First-principles data

formula; method; result
sample 1 of the contact of amorphous Ni0.50Si0.50 on silicon with Si replaced by B at plane 3, site 1 (4 Si neighbours); HSE06 + spin-orbit coupling; "segregation energy relative to the bulk -0.57 eV; change in electron barrier height (ΔΦB,n) 0.467 eV"
C-decorated (10-12) grain boundary of Ru (interstitial site no. 1); r2SCAN; "segregation energy normalized by the number of defects -0.27 eV; γGB 0.75 J m⁻²; grain boundary excess volume 0.449 Å; grain boundary specific resistivity 0.723 fΩ m²"
O adsorbed on monolayer Pd on Ir(111) under +1% strain; HSE06 (our DFT code, free layers: 2, k points: 12, layers: 4); "ΔE_ads(O, θ = 1/4 ML) -0.81 eV; Φ(1/4 ML) − Φ(clean) 1.07 eV"
sample 14 of the contact of amorphous Ti0.50Si0.50 on silicon with Si replaced by Sn at plane 4, site 1 (4 Si neighbours); r2SCAN (our DFT code, unrelaxed, k points: 2, spin orbit: False); "segregation energy relative to the bulk -0.04 eV; change in electron barrier height (ΔΦB,n) -0.009 eV"
a Σ17(410) grain boundary in Mo with S for its roomy atom; r2SCAN; "segregation energy normalized by the number of defects -2.27 eV; grain boundary excess volume 0.661 Å"
sulfur replacing silicon at site 4 (surrounded by 1 Co and 4 Si) in atomic plane 2 of sample 2 of an amorphous Co0.50Si0.50 contact on silicon; r2SCAN (VASP, relaxed, cells: 2); "segregation energy relative to the bulk -1.77 eV; change in electron barrier height (ΔΦB,n) -0.450 eV; ΔV on dopant incorporation 5.67 Å³"
amorphous Ti0.50Si0.50 contact on Si (sample 1) with As at void site 2 of the film, next to 2 Ti and 6 Si atoms; r2SCAN (VASP, unrelaxed); "segregation energy relative to the bulk 2.98 eV; change in electron barrier height (ΔΦB,n) 0.06 eV"
Σ = 7 (123) CSL boundary in molybdenum with one loose-site atom missing per 2-fold cell; r2SCAN (our DFT code, on a learned potential's structure, lead ang: 26, mesh ang: 28, transmission mesh ang: 130); grain boundary specific resistivity 0.854 fΩ m²
Si hopping along Si⁰-Si¹⁺-O at a Si(001)/SiO2 interface, model A (entry 16: Si-Si 2.34 Å, Si-O-Si 139°); PET-MAD (a learned potential); formation energy (reference: atom in c-Si) 4.44 eV
sample 3 of the contact of amorphous Ti0.50(Si,Ge)0.50 on Si0.5Ge0.5 with Ge replaced by B at plane 4, site 3 (3 Ge and 1 Si neighbours); a tunnelling model on HSE06 + spin-orbit coupling; decimal logarithm of the specific contact resistivity in ohm cm² -9.34
oxygen on the (111) face of iridium after a 41-langmuir dose of O2 at 255 K; BEEF-vdW (VASP); "differential O adsorption energy at the final coverage -1.14 eV; E_ads,avg(O) -1.28 eV"
O* on strained W(110) (ε = -2%); the mean of r2SCAN and BEEF-vdW; "ΔE_ads(O, θ = 1/4 ML) -4.07 eV; differential adsorption energy of oxygen on going from 1/4 to 1/2 monolayer -3.97 eV; energy change on swapping the surface and subsurface layers under oxygen 0.00 eV per atom"
O hopping along Si⁰-Si²⁺-O at a Si(001)/SiO2 interface, model A (entry 30: Si-Si 2.39 Å, Si-O-Si 141°) at +3.0% strain; r2SCAN (VASP, relaxed, cutoff ev: 650, mesh: 4); net energy change on hopping 5.08 eV
C hop via O–Si⁴⁺–O in a-SiO2 (model A, site 100, θ(Si–O–Si) = 144°, 140°, strain ε = +0.2%); HSE06 (VASP, on relaxed structures, arrangements: 3, test path: True); hopping barrier 2.52 eV
a Σ3 twist (110) grain boundary in Cu with C for its roomy atom and S for its tight atom; r2SCAN; "segregation energy normalized by the number of defects -0.64 eV; γGB 0.0700 J m⁻²; grain boundary excess volume 1.03 Å; grain boundary specific resistivity 0.991 fΩ m²"
a Σ13(510) grain boundary in Mo with O in hole 1 and O for its roomy atom; r2SCAN (VASP, on a learned potential's structure, cutoff ev: 450, mesh ang: 32, semicore: True); "segregation energy normalized by the number of defects -2.04 eV; γGB -0.62 J m⁻²"
Ga for Si in plane 3 (site 1, with 1 Ge and 3 Si as neighbours) at a contact of amorphous Ti0.50(Si,Ge)0.50 on Si0.5Ge0.5, wide sample 3; r2SCAN (our DFT code, on VASP's structure); "segregation energy relative to the bulk -0.24 eV; change in electron barrier height (ΔΦB,n) 0.151 eV"
Al for Ge in plane 4 (site 4, with 2 Ge and 2 Si as neighbours) at a contact of amorphous Ti0.62(Si,Ge)0.38 on Si0.5Ge0.5, sample 2; r2SCAN (our DFT code, on VASP's structure); "segregation energy relative to the bulk -0.28 eV; change in electron barrier height (ΔΦB,n) 0.532 eV"
P hopping along Si⁴⁺-O-Si⁴⁺ in amorphous SiO2, model F (across 2: Si-O-Si 113°) with charge +1; HSE06; ΔEf referenced to the atom in the Si crystal and the host at the same charge q -1.43 eV
P substituting for Si in atomic layer 1 of the interface between amorphous Ti0.50(Si,Ge)0.50 and Si0.5Ge0.5 (site 3, coordinated by 4 Ti and 2 Si, sample 6); HSE06 + spin-orbit coupling; "segregation energy relative to the bulk -1.66 eV; change in electron barrier height (ΔΦB,n) 0.003 eV"
Sb in a void of the film (site 2, with 3 Ti and 6 Si as neighbours) at a contact of amorphous Ti0.50Si0.50 on Si, sample 1; HSE06 + spin-orbit coupling; "segregation energy relative to the bulk -0.52 eV; change in electron barrier height (ΔΦB,n) 0.210 eV"
fluorine jump along Si(IV)-O-Si(IV) in amorphous SiO2 model A with net charge -1 (across bridge 20, Si-O-Si bond angle of 133°); HSE06; hopping barrier 0.93 eV
Σ3(111) grain boundary in Co with substitutional N at the tight site (4-fold supercell); LDA (VASP); "segregation energy normalized by the number of defects 2.13 eV; γGB 1.58 J m⁻²"
a (10-14) grain boundary in Ru with O in hole 1; HSE06 (our DFT code, on a learned potential's structure, coarse mesh); segregation energy normalized by the number of defects -2.34 eV
P-doped a-Ti0.50Si0.50/Si contact (sample 7, dopant on Si site 1 in the film, coordination 3 Ti + 2 Si); r2SCAN (VASP, relaxed); "segregation energy relative to the bulk -0.99 eV; change in electron barrier height (ΔΦB,n) -0.02 eV; ΔV on dopant incorporation 0.224 Å³"
O-doped Cu Σ17(530) grain boundary (interstitial site 1); HSE06 (VASP, on a learned potential's structure, coarse mesh); segregation energy normalized by the number of defects -1.25 eV
oxygen on Tc_ML/Cu/Ru(0001); the mean of r2SCAN and BEEF-vdW; "ΔE_ads(O, θ = 1/4 ML) -3.71 eV; Φ(1/4 ML) − Φ(clean) -0.06 eV; energy change on swapping the surface and subsurface layers under oxygen 0.083 eV per atom"
P for Si in plane 3 (site 1, with 4 Si as neighbours) at a contact of amorphous Pt0.50Si0.50 on Si, sample 3; r2SCAN (our DFT code, on VASP's structure); "segregation energy relative to the bulk -0.94 eV; change in electron barrier height (ΔΦB,n) -0.578 eV"
oxygen on a monolayer of Rh on Ru(0001), after 1 L of O2 at 700 K; kinetic Monte Carlo on r2SCAN (VASP); θO 0.04 ML
Rh Σ11(332) grain boundary (structure 2) with C at interstitial site 1, H at interstitial site 2, substitutional S at the loose site and substitutional C at the tight site; r2SCAN (our DFT code, on a learned potential's structure, coarse mesh); "segregation energy normalized by the number of defects -0.35 eV; γGB 0.81 J m⁻²"
oxygen on Ir_ML/Pt/Os(0001); HSE06 (our DFT code, free layers: 2, k points: 12, layers: 6); "ΔE_ads(O, θ = 1/4 ML) -2.39 eV; Φ(1/4 ML) − Φ(clean) 0.22 eV"
a Σ13(320) grain boundary in Mo, second form, with C in hole 1 and C in hole 2; r2SCAN (our DFT code, on a learned potential's structure, grain ang: 15, mesh ang: 32, relaxed ang: 10); segregation energy normalized by the number of defects -2.28 eV